Ca2 Mn3 O8 (space group C2/m) by Boltzmann equation in r2SCAN+U (remark: without scattering by spins) → r2SCAN+U Boltzmann-transport phonon thermal conductivity anisotropy factor (highest/lowest direction) at T = 300 K 1.70, κ_lat along the lowest-conductivity axis (T = 300 K, BTE, r²SCAN+U) 12.48 W/(m K), r2SCAN+U direction-averaged lattice thermal conductivity κL at 300 K 17.45 W/(m K)
GaV3O8 (space group Cm) by Boltzmann equation in r2SCAN+U (remark: without scattering by spins) → r2SCAN+U Boltzmann-transport phonon thermal conductivity anisotropy factor (highest/lowest direction) at T = 300 K 2.33, κ_lat along the lowest-conductivity axis (T = 300 K, BTE, r²SCAN+U) 2.30 W/(m K), r2SCAN+U direction-averaged lattice thermal conductivity κL at 300 K 3.61 W/(m K)
Cr1 O4 Ta1 (space group C2/m) by Boltzmann equation in r2SCAN+U (remark: without scattering by spins) → r2SCAN+U Boltzmann-transport phonon thermal conductivity anisotropy factor (highest/lowest direction) at T = 300 K 1.80, κ_lat along the lowest-conductivity axis (T = 300 K, BTE, r²SCAN+U) 18.35 W/(m K), r2SCAN+U direction-averaged lattice thermal conductivity κL at 300 K 23.87 W/(m K)
spinel ZnFe₂O₄ by Boltzmann equation in r2SCAN+U (remark: without scattering by spins) → r2SCAN+U Boltzmann-transport phonon thermal conductivity anisotropy factor (highest/lowest direction) at T = 300 K 1.00, κ_lat along the lowest-conductivity axis (T = 300 K, BTE, r²SCAN+U) 19.81 W/(m K), r2SCAN+U direction-averaged lattice thermal conductivity κL at 300 K 19.8 W/(m K) [expt.: thermal conductivity 0.04 W/(cm K) (ceramic, 300 K, sintered at 1300 C, longitudinal heat flow)]
MnGeO3 (space group C2/c) by Boltzmann equation in r2SCAN+U (remark: without scattering by spins) → r2SCAN+U Boltzmann-transport phonon thermal conductivity anisotropy factor (highest/lowest direction) at T = 300 K 1.70, κ_lat along the lowest-conductivity axis (T = 300 K, BTE, r²SCAN+U) 4.47 W/(m K), average lattice thermal conductivity at 300 K from the Boltzmann transport equation with r2SCAN+U 5.53 W/(m K), average lattice thermal conductivity at 300 K for a grain size of 20 nm (r2SCAN+U) 2.57 W/(m K)
Fe1 Mg14 O16 V1 (space group Pmmm) by Boltzmann equation in r2SCAN+U (remark: without scattering by spins) → r2SCAN+U Boltzmann-transport phonon thermal conductivity anisotropy factor (highest/lowest direction) at T = 300 K 1.21, lattice thermal conductivity κl along the lowest-conductivity direction, calculated with r²SCAN+U at 300 K 20.4 W/(m K), average lattice thermal conductivity at 300 K from the Boltzmann transport equation with r2SCAN+U 22.18 W/(m K)
Co1 Mg2 O8 Ta2 (space group C2/c) by Boltzmann equation in r2SCAN+U (remark: without scattering by spins) → r2SCAN+U Boltzmann-transport phonon thermal conductivity anisotropy factor (highest/lowest direction) at T = 300 K 1.38, κ_lat along the lowest-conductivity axis (T = 300 K, BTE, r²SCAN+U) 4.39 W/(m K), r2SCAN+U direction-averaged lattice thermal conductivity κL at 300 K 4.98 W/(m K)
B1 Bi1 Ni2 O10 P2 (space group P2₁/m) by Boltzmann equation in r2SCAN+U (remark: without scattering by spins) → r2SCAN+U Boltzmann-transport phonon thermal conductivity anisotropy factor (highest/lowest direction) at T = 300 K 1.54, κ_lat along the lowest-conductivity axis (T = 300 K, BTE, r²SCAN+U) 2.38 W/(m K), average lattice thermal conductivity at 300 K from the Boltzmann transport equation with r2SCAN+U 3.14 W/(m K), average lattice thermal conductivity at 300 K for a grain size of 20 nm (r2SCAN+U) 1.54 W/(m K)
Cr2 Li5 O10 V3 (space group P1̄) by Boltzmann equation in r2SCAN+U (remark: without scattering by spins) → r2SCAN+U Boltzmann-transport phonon thermal conductivity anisotropy factor (highest/lowest direction) at T = 300 K 1.15, κ_lat along the lowest-conductivity axis (T = 300 K, BTE, r²SCAN+U) 7.91 W/(m K), r2SCAN+U direction-averaged lattice thermal conductivity κL at 300 K 8.67 W/(m K)
B2 Cr1 O6 Y1 (space group R3̄) by Boltzmann equation in r2SCAN+U (remark: without scattering by spins) → r2SCAN+U Boltzmann-transport phonon thermal conductivity anisotropy factor (highest/lowest direction) at T = 300 K 1.21, κ_lat along the lowest-conductivity axis (T = 300 K, BTE, r²SCAN+U) 10.69 W/(m K), average lattice thermal conductivity at 300 K from the Boltzmann transport equation with r2SCAN+U 12.22 W/(m K), average lattice thermal conductivity at 300 K for a grain size of 20 nm (r2SCAN+U) 4.49 W/(m K)
Mg1 Mo2 O4 (space group Fd3̄m) by Boltzmann equation in r2SCAN+U (remark: without scattering by spins) → r2SCAN+U Boltzmann-transport phonon thermal conductivity anisotropy factor (highest/lowest direction) at T = 300 K 1.00, κ_lat along the lowest-conductivity axis (T = 300 K, BTE, r²SCAN+U) 31.31 W/(m K), r2SCAN+U direction-averaged lattice thermal conductivity κL at 300 K 31.3 W/(m K)
orthorhombic CrVO4 (space group Cmcm) by Boltzmann equation in r2SCAN+U (remark: without scattering by spins) → r2SCAN+U Boltzmann-transport phonon thermal conductivity anisotropy factor (highest/lowest direction) at T = 300 K 1.10, κ_lat along the lowest-conductivity axis (T = 300 K, BTE, r²SCAN+U) 26.45 W/(m K), average lattice thermal conductivity at 300 K from the Boltzmann transport equation with r2SCAN+U 28.24 W/(m K), average lattice thermal conductivity at 300 K for a grain size of 50 nm (r2SCAN+U) 11.9 W/(m K)